Crystal	Symmetry	Method	Remark	Formation energy from the elements [eV per atom]
Mg2CdSc6In3	C2/m	PET-MAD-S 1.6 (machine-learned potential)	-	-0.4
Mg2NbIr	F-43m, No. 216	r2SCAN meta-GGA	-	-0.3
Pb2Sn2S3Se	P4mm, No. 99	HSE06 hybrid DFT	-	-0.5
Ti4Pd2Si3Ge	Amm2, No. 38	DFT (PBEsol)	-	-0.8
Sr2P2O7	C2/m	r2SCAN meta-GGA	-	-3.0
Ru9Zn7Sb8	Fm-3m, No. 225	HSE06 hybrid DFT	-	-0.3
In7N2PAs4	Imm2	DFT (PBEsol)	-	0.0
Sc2NiAl4Si2	I4/mmm	HSE06 hybrid DFT	doubtful: it includes the strain energy of another functional's geometry	-0.6
ScPt2In	P4/mmm, No. 123	r2SCAN+SOC	-	-0.9
La6BiSbO6	Cm	TM	doubtful: it includes the strain energy of another functional's geometry	-2.9
Cr2Ag2SbS6	C2/m, No. 12	r2SCAN meta-GGA	-	-0.6
Ti2Te3	C2/m, No. 12	PET-MAD-S 1.6 (machine-learned potential)	-	-0.8